near-interfacial V_O in an amorphous HfO₂/Al₂O₃ bilayer, both layers amorphous, 0.5 Å into the amorphous Al2O3 from interface 2, at a site bonded to 2 Al + 1 Hf by HISS (remark: one site in one model; a metastable level in HSE06; the same calculation in HSE06 missed its lab check) → ε(+1/0) − E_VBM, a-HfO₂ 3.45 eV
extra O atom at an interstitial site near the amorphous HfO₂/amorphous SiO₂ interface, 1.8 Å into the amorphous HfO2 from interface 2, bonded to 4 Hf at charge +2, bonded to 2 Hf + 1 Si at charge -2 by HISS (remark: one site in one model; a metastable level in HSE06; includes a wider rearrangement of the stack; the defect moves or rebonds away from this site; not converged with the cell's size; the same calculation in HSE06 missed its lab check) → ε(+2/+1) − E_VBM, a-HfO₂ 2.20 eV, ε(+1/0) − E_VBM, a-HfO₂ 1.34 eV, ε(0/-1) − E_VBM, a-HfO₂ 2.82 eV